DFT results

- octafluorocyclobutane adsorbed on fluorinated wurtzite ZnO(10-10), with 11.9 F per nm², coverage 0.75 per nm², intact: r2SCAN+rVV10 (remark: the surface is metastable, as it has a lower form) shortest nonbonded distance from adsorbate F to surface Zn 2.79 Å, largest change in C-F bond length on adsorption 0.012 Å